PtNiSi (space group P4/nmm) | MACE-MPA-0 (machine-learned potential) (remark: without LO-TO splitting) | highest phonon wavenumber at q = 0 (without LO–TO splitting) 414 cm^-1
PbMnBr₄ (space group P2/m) | SevenNet-0+D3(BJ) (machine-learned potential) (remark: without LO-TO splitting) | highest phonon wavenumber at q = 0 (without LO–TO splitting) 170 cm^-1
InGa2Sb3 (space group Cmc21) | MACE-MPA-0 (machine-learned potential) (remark: without LO-TO splitting) | highest phonon wavenumber at q = 0 (without LO–TO splitting) 200 cm^-1
CdZn4Se4Te (space group I-4m2) | PET-OMAD-S (machine-learned potential) (remark: without LO-TO splitting) | highest phonon wavenumber at q = 0 (without LO–TO splitting) 227 cm^-1
PdIn₄ (space group P4/nbm) | MACE-MPA-0 (machine-learned potential) (remark: without LO-TO splitting) | highest phonon wavenumber at q = 0 (without LO–TO splitting) 140 cm^-1
Nb₇Rh₆ (space group R3̄m) | SevenNet-0 (machine-learned potential) (remark: without LO-TO splitting) | highest phonon wavenumber at q = 0 (without LO–TO splitting) 283 cm^-1
Y₆Zn₅Al (space group Cmmm) | PET-OMAD-S (machine-learned potential) (remark: without LO-TO splitting) | highest phonon wavenumber at q = 0 (without LO–TO splitting) 249 cm^-1
Fe2CoPt3 (space group Cmmm) | PBEsol (remark: without LO-TO splitting) | highest phonon wavenumber at q = 0 (without LO–TO splitting) 270 cm^-1
K₂Li₂HfSe₄ (space group C2/m) | PBEsol (remark: without LO-TO splitting) | highest phonon wavenumber at q = 0 (without LO–TO splitting) 427 cm^-1
CsIBr₂ (space group R3̄m) | vdW-DF3-opt1 (remark: without LO-TO splitting) | highest phonon wavenumber at q = 0 (without LO–TO splitting) 167 cm^-1
ZrP₂O₆F₂ (space group P3̄m1) | rVV10 (remark: without LO-TO splitting) | highest phonon wavenumber at q = 0 (without LO–TO splitting) 1097 cm^-1
Pt₃Ni₅ (space group P4/mmm) | r2SCAN (remark: without LO-TO splitting) | highest phonon wavenumber at q = 0 (without LO–TO splitting) 251 cm^-1